Simulation summary

According to GGA-PBE, hexagonal Ba3BiP in #187 has a density of 4.346 g/cc, an average distance from each atom to its closest neighbor of 3.218 Å, a lattice constant a of 5.374 Å, a unit-cell edge length c of 9.956 Å and an average distance from the Ba site to its first coordination shell of 3.117 Å.
According to GGA-PBEsol, tetragonal S2W in #136 has a density of 7.624 g/cc, an average distance from each atom to its closest neighbor of 2.356 Å, a lattice constant a of 5.836 Å, a unit-cell edge length c of 3.171 Å and a mean bond length between the S site and its 3 nearest neighbours of 2.370 Å. Experimentally, S2W (hexagonal, P63/mmc) has a density of 7.5 g/cm³ (298 K).
At the LDA level, Na2O in Pn-3m shows a density of 1.735 g/cc, an average distance from each atom to its closest neighbor of 2.128 Å, a lattice constant a of 4.913 Å and a mean bond length between the Na site and its 2 nearest neighbours of 2.128 Å. Experiment gives Na2O (Fm-3m) a density of 2.36 g/cm³.
At the GGA-PBE level, monoclinic N4Ta3W in #10 shows a density of 15.14 g/cc, an average distance from each atom to its closest neighbor of 2.224 Å, a lattice constant a of 5.017 Å, a unit cell dimension b of 2.909 Å, a unit-cell edge length c of 5.885 Å and a ∠(a, c) of the conventional cell of 90.07 degrees.
At the GGA-PBEsol level, ZrW3C2 in P63/mmc shows a density of 13.87 g/cc, an average distance from each atom to its closest neighbor of 2.270 Å, a lattice constant a of 3.033 Å, a unit-cell edge length c of 20.05 Å and a mean bond length between the Zr site and its 12 nearest neighbours of 3.063 Å.
At the GGA-PBE level, rhombohedral AlInO6Sc2 in #146 shows a density of 4.821 g/cc, an average distance from each atom to its closest neighbor of 2.000 Å, a lattice constant a of 5.289 Å, a unit-cell edge length c of 13.98 Å and a mean bond length between the In site and its 6 nearest neighbours of 2.207 Å.
According to PBE+D3(BJ), trigonal GaIn3S4 in #156 has a density of 4.491 g/cc, an average distance from each atom to its closest neighbor of 2.488 Å, a lattice constant a of 3.800 Å, a unit-cell edge length c of 16.04 Å and a mean bond length between the S site and its 3 nearest neighbours of 2.488 Å.
At the GGA-PBE level, tetragonal Mg2O4Si in #122 shows a density of 2.884 g/cc, an average distance from each atom to its closest neighbor of 1.750 Å, a lattice constant a of 7.026 Å, a unit-cell edge length c of 6.564 Å and a mean bond length between the Mg site and its 4 nearest neighbours of 1.997 Å. In the lab, Mg2O4Si (forsterite, Pnma) shows a density of 3.22 g/cm³ (specific gravity).
According to GGA-PBE, Cu3Au-type TiZn3 has a density of 6.719 g/cc, an average distance from each atom to its closest neighbor of 2.773 Å, a lattice constant a of 3.921 Å and a mean bond length between the Ti site and its 12 nearest neighbours of 2.773 Å. Measurements on it find a = 3.94 Å (cubic).
At the GGA-PBEsol level, trigonal AsB3N2 in #156 shows a density of 4.584 g/cc, an average distance from each atom to its closest neighbor of 1.632 Å, a lattice constant a of 2.808 Å, a unit-cell edge length c of 7.181 Å and a mean bond length between the As site and its 4 nearest neighbours of 1.962 Å.
At the PBE+D3(BJ) level, trigonal SSe7V2W2 in #156 shows a density of 7.600 g/cc, an average distance from each atom to its closest neighbor of 2.484 Å, a lattice constant a of 3.265 Å, a unit-cell edge length c of 24.96 Å and a mean bond length between the V site and its 6 nearest neighbours of 2.472 Å.
At the GGA-PBEsol level, AuBiNb2O6 in Pmm2 shows a density of 8.798 g/cc, an average distance from each atom to its closest neighbor of 2.062 Å, a lattice constant a of 3.672 Å, a unit cell dimension b of 7.600 Å, a unit-cell edge length c of 4.652 Å and a mean bond length between the Nb site and its 5 nearest neighbours of 1.990 Å.
At the r²SCAN level, body-centered tetragonal OZn shows a density of 5.439 g/cc, an average distance from each atom to its closest neighbor of 1.943 Å, a lattice constant a of 5.528 Å, a unit-cell edge length c of 3.252 Å and a mean bond length between the Zn site and its 4 nearest neighbours of 1.977 Å. Experiment gives OZn (wurtzite, P63mc) a density of 5.675 g/cm³ (298 K, X-ray).
According to GGA-PBE, rhombohedral Hg2SSe in #166 has a density of 9.226 g/cc, an average distance from each atom to its closest neighbor of 2.828 Å, a lattice constant a of 4.020 Å, a unit-cell edge length c of 19.76 Å and a mean bond length between the Hg site and its 6 nearest neighbours of 2.846 Å.
According to GGA-PBE, cubic AuBr6Na2Y in #225 has a density of 3.821 g/cc, an average distance from each atom to its closest neighbor of 3.020 Å, a lattice constant a of 11.21 Å and a mean bond length between the Br site and its 2 nearest neighbours of 2.804 Å.
At the GGA-PBEsol level, orthorhombic C2HfN2Zr3 in #25 shows a density of 8.597 g/cc, an average distance from each atom to its closest neighbor of 2.277 Å, a lattice constant a of 3.255 Å, a unit cell dimension b of 4.587 Å, a unit-cell edge length c of 6.524 Å and a mean bond length between the Zr site and its 6 nearest neighbours of 2.309 Å.
At the rev-vdW-DF2 level, rhombohedral C3HfSi3Sn in #160 shows a density of 6.266 g/cc, an average distance from each atom to its closest neighbor of 2.046 Å, a lattice constant a of 3.122 Å, a unit-cell edge length c of 39.32 Å and an average distance from the Hf site to its first coordination shell of 2.809 Å.
At the GGA-PBE level, monoclinic Ag2CuIS3Te in #8 shows a density of 5.155 g/cc, an average distance from each atom to its closest neighbor of 2.445 Å, a lattice constant a of 8.989 Å, a unit cell dimension b of 7.621 Å, a unit-cell edge length c of 5.944 Å and a ∠(a, c) of the conventional cell of 94.62 degrees.
At the GGA-PBE level, orthorhombic GePt2Si in #31 shows a density of 12.65 g/cc, an average distance from each atom to its closest neighbor of 2.480 Å, a lattice constant a of 3.665 Å, a unit cell dimension b of 5.805 Å, a unit-cell edge length c of 6.058 Å and a mean bond length between the Pt site and its 10 nearest neighbours of 2.738 Å.
According to GGA-PBEsol, tetragonal CdPPt2Y in #129 has a density of 10.88 g/cc, an average distance from each atom to its closest neighbor of 2.632 Å, a lattice constant a of 4.372 Å, a unit-cell edge length c of 9.942 Å and a mean bond length between the Cd site and its 5 nearest neighbours of 2.640 Å.
At the GGA-PBEsol level, HfZr2N3 in P-3m1 shows a density of 9.582 g/cc, an average distance from each atom to its closest neighbor of 2.253 Å, a lattice constant a of 3.203 Å, a unit-cell edge length c of 7.859 Å and a mean bond length between the Zr site and its 6 nearest neighbours of 2.277 Å.
According to r²SCAN, rhombohedral Al4Ga3P7 in #160 (29% unlike-species pairs, R3m ordering) has a density of 3.099 g/cc, an average distance from each atom to its closest neighbor of 2.366 Å, a lattice constant a of 3.867 Å and a unit-cell edge length c of 66.28 Å.
At the r²SCAN level, trigonal O8Si3Sn in #156 shows a density of 2.366 g/cc, an average distance from each atom to its closest neighbor of 1.627 Å, a lattice constant a of 5.423 Å, a unit-cell edge length c of 9.120 Å and a mean bond length between the Sn site and its 4 nearest neighbours of 1.879 Å.
At the GGA-PBE level, tetragonal Cu2Ru in #139 shows a density of 9.932 g/cc, an average distance from each atom to its closest neighbor of 2.560 Å, a lattice constant a of 2.560 Å, a unit-cell edge length c of 11.64 Å and a mean bond length between the Ru site and its 12 nearest neighbours of 2.642 Å.
According to LDA, tetragonal As8GeSi3Zn4 in #81 has a density of 4.996 g/cc, an average distance from each atom to its closest neighbor of 2.377 Å, a lattice constant a of 5.564 Å, a unit-cell edge length c of 10.93 Å and an average distance from the As site to its first coordination shell of 2.388 Å.
According to r²SCAN, A15 Nb3Pt in Pm-3n (+1% biaxial strain in the (001) plane) has a density of 11.24 g/cc, an average distance from each atom to its closest neighbor of 2.665 Å, a min. Pt–1NN distance of 2.883 Å, a distance from Pt to its farthest first-shell neighbor of 2.917 Å and a strain along the (001) plane normal of -0.581 %. In experiments on unstrained Nb3Pt (Pm-3n), the density is 11.5 g/cm³.
At the rev-vdW-DF2 level, hexagonal CdO2Si in #187 shows a density of 5.531 g/cc, an average distance from each atom to its closest neighbor of 1.886 Å, a lattice constant a of 3.275 Å, a unit-cell edge length c of 11.15 Å and an average distance from the O site to its first coordination shell of 1.837 Å.
At the GGA-PBEsol level, cubic AsGa4Sb3 in #215 shows a density of 5.523 g/cc, an average distance from each atom to its closest neighbor of 2.553 Å, a lattice constant a of 6.002 Å and a mean bond length between the As site and its 4 nearest neighbours of 2.506 Å.
According to r²SCAN, Al4Sb3P in P-43m has a density of 3.874 g/cc, an average distance from each atom to its closest neighbor of 2.523 Å, a lattice constant a of 6.001 Å and a mean bond length between the Al site and its 4 nearest neighbours of 2.601 Å.
At the GGA-PBE level, monoclinic AlInN2 in #12 shows a density of 6.404 g/cc, an average distance from each atom to its closest neighbor of 2.102 Å, a lattice constant a of 16.29 Å, a unit cell dimension b of 3.117 Å, a unit-cell edge length c of 5.518 Å and a ∠(a, c) of the conventional cell of 109.5 degrees.
According to GGA-PBEsol, cubic SiTiV in #216 has a density of 4.027 g/cc, an average distance from each atom to its closest neighbor of 2.571 Å, a lattice constant a of 5.937 Å and a mean bond length between the Ti site and its 8 nearest neighbours of 2.571 Å.
According to GGA-PBEsol, triclinic Nb2O12Si3Zr in #1 has a density of 3.226 g/cc, an average distance from each atom to its closest neighbor of 1.693 Å, a lattice constant a of 5.750 Å, a unit cell dimension b of 5.855 Å, a unit-cell edge length c of 8.624 Å and a mean bond length between the Nb site and its 4 nearest neighbours of 1.914 Å.